HISS predicts that a regular O atom (as a self-trapping site) near the interface of amorphous HfO2 on amorphous In3GaZn2O8 (5.3 Å into the amorphous HfO2 from interface 2, at a site bonded to 2 Hf, Fermi level at the VBM of amorphous In3GaZn2O8) (remark: one site in one model; the carrier is trapped on other atoms nearby; not checked against measurements) has an E_f(+1) vs. as-built neutral site of -1.15 eV.

HSE predicts that a regular Si-Si bond near the interface of SiO2 on Si(001) under 1.5% biaxial compression (1.5 Å into the Si from interface 1, at a site bonded to 1 O + 3 Si, Fermi level at the VBM of Si) (remark: one site in one model; not checked against measurements) has an E_f(+2) vs. as-built neutral site of 1.21 eV.

HISS predicts that a normal As-As bond close to the interface between Al₂O₃ and the As-terminated In₀.₅Ga₀.₅As(001) surface (1.2 Å into the In0.5Ga0.5As from interface 2, the lower As-terminated (001) face of In0.5Ga0.5As against Al2O3, at a site bonded to 1 Al + 1 As + 1 Ga + 1 In, Fermi level at the VBM of In0.5Ga0.5As) (remark: one site in one model; a lower state of another sort isn't counted; not checked against measurements) has an E_f(0) vs. as-built neutral site of 0.00 eV.

HISS predicts that regular Si-Si bond near the Si₄O₅N₂/Si(001) interface (1.0 Å into the Si from interface 1, at a site bonded to 1 O + 3 Si, Fermi level at the VBM of Si) (remark: one site in one model; not checked against measurements) has an E_f(+2) vs. as-built neutral site of 1.09 eV and an E_f(0) vs. as-built neutral site of 0.00 eV.